Simulation summary

compound	symmetry	system	method	calculated minimum vertical band gap [eV]	expt.
carbon	Fd-3m, No. 227	-	DFT (PBEsol)	5.592	smallest direct gap = 7.4 eV (diamond, 298 K)
O11 Pb9 Ti1	P4, No. 75	-0.75% biaxial strain in the (001) plane	HSE06 hybrid DFT	2.704	-
WMo2S6	Cm	+1.5% uniaxial strain along [010], other dimensions held	HSE06@PBE	1.823	-
lead fluosilicate	R-3, No. 148	+1% biaxial strain in the (10-10) plane	HSE06@PBE	7.420	-
alpha-Sr3P2O8	R-3m	+1.6% biaxial strain in the (0001) plane, other dimensions held	PBE0@PBE	8.496	-
C6 Si5 Sn1	P3m1, No. 156	-	MS2	2.771	-
Li2 O6 Sb1 Ta1	R3, No. 146	at 12 GPa	GW (G0W0 from PBE)	5.475	-
As1 Se3 Sn1	-	free-standing 2D crystal, +2.4% uniaxial strain in its plane, at right angles to a shortest lattice vector	HSE03	1.158	-
HfZr2TiO8	P-4m2	-	HSE06 hybrid DFT	3.807	-
InGaO3	C2/m	-	mBJ	3.582	band gap = 3.3 eV (β-Ga2O3 type, approximate)
Al1 Ga1 In2 O6	R3, No. 146	-4.5% biaxial strain in the (0001) plane	mBJ	4.416	-
Cd1 O6 Si2 Zn1	R3, No. 146	+1.5% biaxial strain in the (0001) plane	PBE+D3(BJ)	3.020	-